With PET-OMAD-S+D3(BJ) (machine-learned potential), we obtain for As2Li4Sr (11-20) (R-3m, no. 166) (d_slab = 10.9 Å) an E_surf of 1.22 J/m².
With rev-vdW-DF2, we obtain for a neutral aluminum-on-boron antisite defect (next to 3 N) in Al3B3N5P (Cm, no. 8) (relative to the pure elements, supercell of 36 atoms) (remark: doubtful: the cells may differ in a second way, such as a distortion that only some of them made, so their differences needn't come from the stated change) a defect formation energy of -2.35 eV.
Calculations on Mg6SSe5 (010) (C2/m, no. 12) (d_slab = 11.5 Å) with r2SCAN yield an EA of 3.39 eV.
Calculations on Nb3Se8V (Imm2, no. 44) with HSE12s yield a max. atomic spin moment ms of 1.916 μB.